- wurtzite AlN, $\mathrm{W_{Al}}$ defect, +2 charge state with 1 unpaired e⁻: HSE06 (remark: from a small supercell, whose images affect the defect strongly) shortest W–N distance around W (×2) 1.90 Å, 3rd shortest W–N interatomic distance 1.94 Å, distance between W and its 4th closest N neighbour 1.96 Å